Computed values

According to PBEsol, the SnSi5(11-20) surface in P3m1, trigonal (4.0 Å film, hydrogen-capped) has a conduction band minimum below the vacuum level of 3.06 eV.

When ZnS (zincblende, F-43m) is measured, the electron affinity is 3.9 eV. According to PBE+D3, the wurtzite zinc sulphide(11-20) surface in P63mc, hexagonal (7.6 Å film) has a conduction band minimum below the vacuum level of 3.42 eV.

According to HSE06+D3(BJ), Cu substituting for Mg in a sheet of MgI2 (1 in 12) has a conduction band minimum below the vacuum level of 5.79 eV.

At the WC+SOC level, the Nb2AsP(010) surface in Imm2, orthorhombic (3.4 Å film) shows a conduction band minimum below the vacuum level of 4.87 eV.

Experiment gives ZnTe (cubic, F-43m) an electron affinity of 3.5 eV. At the PBEsol level, the (10-10) surface plane of ZnTe (zinc telluride) in P63mc, hexagonal (3.7 Å film) shows a conduction band minimum below the vacuum level of 3.50 eV.

According to PBEsol, the cuprite-type silver(I) oxide(111) surface (10.9 Å film) has a conduction band minimum below the vacuum level of 4.64 eV.

At the HSE03 level, the (001) surface of α-cristobalite GeO2 in P41212 (7.3 Å film) shows a conduction band minimum below the vacuum level of 5.81 eV.

At the HSE06@PBE level, the (100) surface of Cd3SeS2 in Imm2 (8.4 Å film) shows a conduction band minimum below the vacuum level of 4.09 eV.

According to PBEsol, the (11-20) surface of YAlO3 in R-3c (5.3 Å film) (remark: doubtful: the cells may differ in a second way, such as a distortion that only some of them made, so their differences needn't come from the stated change) has a conduction band minimum below the vacuum level of 2.15 eV.

At the PBE level, the In4NP2As(11-20) surface in R3m, rhombohedral (6.1 Å film) shows a conduction band minimum below the vacuum level of 4.44 eV.

At the PBEsol level, Se substituting for N in a sheet of BN (1 in 16) (remark: doubtful) shows a conduction band minimum below the vacuum level of 2.69 eV.

At the WC level, the (001) surface plane of Li4NH (lithium nitride hydride) in I41/a, tetragonal (9.8 Å film) shows a conduction band minimum below the vacuum level of 1.35 eV.